DFT results

When the iridium trioxide(11$\bar{2}$0) surface (space group R$\bar{3}$c, rhombohedral) (d$_{slab}$ = 12.0 Å) is calculated with PBEsol, the N(E) within ~0.2 eV of E$_{F}$ is 0.516 states/eV per atom.
When the (10-10) surface of La2AsTe (space group R-3m) (11.4 Å film) is calculated with HSE12, the N(E) within ~0.2 eV of E$_{F}$ is 0.358 states/eV per atom.
When MgY$_{5}$Sc$_{4}$ (space group P4/mmm, tetragonal) is calculated with HISS, the N(E) within ~0.2 eV of E$_{F}$ is 1.228 states/eV per atom.
When a (11-20) film of CaCu2Al (about 10 Å thick, with Sn for the outermost Al) is calculated with PBEsol, the N(E) within ~0.2 eV of E$_{F}$ is 0.464 states/eV per atom.
We ran HSE06 on the Fe$_{4}$Pt$_{2}$Pd$_{3}$(100) surface (space group C2/m, monoclinic) (d$_{slab}$ = 12.0 Å) and found that its N(E) within ~0.2 eV of E$_{F}$ is 0.366 states/eV per atom and its largest single-site spin moment (m$_{max}$) is 3.600 Bohr magnetons.
When the Pd$_{3}$CuZn(001) surface (space group Cmcm, orthorhombic) (d$_{slab}$ = 8.1 Å) is calculated with TM, the N(E) within ~0.2 eV of E$_{F}$ is 0.475 states/eV per atom.
When a slab cut parallel to the (110) plane of TiNbMnRu (approx. thickness 9 Å, Co instead of the outermost Mn) is calculated with r2SCAN (remark: doubtful), the N(E) within ~0.2 eV of E$_{F}$ is 0.683 states/eV per atom.
When the PtCu$_{3}$(100) surface (space group I4/mmm, tetragonal) (d$_{slab}$ = 7.4 Å) is calculated with HSE06, the N(E) within ~0.2 eV of E$_{F}$ is 0.193 states/eV per atom.